Calculated properties

Calculations on Ag (110) on a Bi2O2Te (103) substrate with r2SCAN+rVV10 yield a shortest nearest-neighbour distance across the interface of 2.40 angstrom and an interfacial dipole energy of 0.112 eV.